Simulation summary

[LAK] Sr2NbTiO6 (space group No. 123), V_O (q = 0) center (next to 2 Ti), 30-atom supercell: near-Fermi-level density of states (DOS, window half-width ≈ 0.4 eV) = 0.288 states/eV per atom
[DFT (LDA)] Sc4SSe3Te2, As substituting for Te in a sheet, 1 in 4 (remark: doubtful): total spin moment per cell = 0.002 μB, highest spin magnetic moment among all atomic sites = 0.000 μB
[DFT (PBEsol)] YScIn2Al2N6 (space group No. 6): V/N = 11.2 Å^3/atom
[DFT (LDA)] monoclinic HfO2 (space group No. 14), (010) facet, film 10.4 angstroms in thickness: ionization potential = 4.01 eV
[PBE+D3(BJ)] BiSbSe2Te (space group No. 160), sheet, 2-layer-thick film: cleavage energy E_cl = 0.44 J/m²
[DFT (PBE)] GaAlNP (space group No. 160): near-Fermi-level density of states (DOS, window half-width ≈ 0.2 eV) = 0.152 states/eV per atom, avg. Fermi velocity v_F = 5.315 10⁵ m/s
[optB88-vdW] LiSbTe2 (space group No. 164): formation energy from the elements = -0.46 eV per atom
[DFT (LDA)] SnSiGe2 (space group No. 160), V_Ge (q = 0) center (next to 1 Si and 3 Sn), 28 atoms per supercell, pure elements as reference (remark: doubtful: it includes the strain energy of another functional's geometry): defect formation energy = 1.82 eV